r2SCAN meta-GGA run on an O vacancy holding one H in amorphous In-Si oxide (In:Si = 5:1), charge -1, with H bonded to In at 1.77 Å, Si at 1.81 Å, and 2.38 Å from the nearest O (remark: a learned potential made the glass; this method's wavenumbers just missed their lab check) finished: highest harmonic wavenumber of H = 1620 cm-1, Bader charge of H = -0.47 e
r2SCAN meta-GGA run on H_i defect in amorphous In-Mg oxide, cation ratio In:Mg = 5:1, total charge -1, r(H–In) = 1.74 Å, r(H–Mg) = 1.90 Å, r(H···O) = 2.34 Å to the nearest O (remark: a learned potential made the glass; this method's wavenumbers just missed their lab check) finished: highest harmonic wavenumber of H = 1935 cm-1, Bader charge of H = -0.49 e
r2SCAN meta-GGA run on interstitial H in amorphous In-La oxide (In:La = 5:1), charge -1, with H bonded to In at 1.90 Å, and 2.65 Å from the nearest O (remark: a learned potential made the glass; this method's wavenumbers just missed their lab check) finished: highest harmonic wavenumber of H = 1256 cm-1, Bader charge of H = -0.52 e
r2SCAN meta-GGA run on H interstitial in amorphous In-W-Zn-O (In:W:Zn = 3:1:2), total charge -1, r(H–In) = 1.71 Å, r(H–W) = 2.04 Å, r(H···O) = 2.17 Å to the nearest O (remark: a learned potential made the glass; this method's wavenumbers just missed their lab check) finished: highest harmonic wavenumber of H = 1931 cm-1, Bader charge of H = -0.39 e
r2SCAN meta-GGA run on H_i defect in amorphous Sn-Zn oxide, cation ratio Sn:Zn = 1:1, charge state -1, H bonded to Sn (1.70 Å), closest O 2.31 Å away from H (remark: a learned potential made the glass; this method's wavenumbers just missed their lab check) finished: highest harmonic wavenumber of H = 1966 cm-1, Bader charge of H = -0.35 e
r2SCAN meta-GGA run on H interstitial in amorphous In-Ga-Sn-O (In:Ga:Sn = 4:1:1), total charge -1, r(H–Sn) = 1.72 Å, r(H–In) = 2.41 Å, r(H···O) = 2.48 Å to the nearest O (remark: a learned potential made the glass; this method's wavenumbers just missed their lab check) finished: highest harmonic wavenumber of H = 1788 cm-1, Bader charge of H = -0.37 e
r2SCAN meta-GGA run on an O vacancy holding one H in amorphous In-Mg-Zn oxide (In:Mg:Zn = 3:1:2), charge +1, with H bonded to In at 1.78 Å, Mg at 1.93 Å, and 2.67 Å from the nearest O (remark: a learned potential made the glass; this method's wavenumbers just missed their lab check) finished: highest harmonic wavenumber of H = 1733 cm-1, Bader charge of H = -0.53 e
r2SCAN meta-GGA run on H_i defect in amorphous In-Sn oxide, cation ratio In:Sn = 5:1, q = -1, H–In = 1.93 and 2.15 Å, nearest O at 2.59 Å from H (remark: a learned potential made the glass; this method's wavenumbers just missed their lab check) finished: highest harmonic wavenumber of H = 1220 cm-1, Bader charge of H = -0.50 e
r2SCAN meta-GGA run on single H trapped at an O vacancy in amorphous In–Ta–O with an In:Ta cation ratio of 5:1, total charge +1, r(H–In) = 1.80 Å, r(H–Ta) = 2.15 Å, r(H···O) = 2.58 Å to the nearest O (remark: a learned potential made the glass; this method's wavenumbers just missed their lab check) finished: highest harmonic wavenumber of H = 1513 cm-1, Bader charge of H = -0.46 e
r2SCAN meta-GGA run on interstitial H in amorphous In2O3 (in cells of 150 atoms), q = -1, H–In = 1.92 and 1.95 Å, nearest O at 2.38 Å from H (remark: a learned potential made the glass; this method's wavenumbers just missed their lab check) finished: highest harmonic wavenumber of H = 1340 cm-1, Bader charge of H = -0.46 e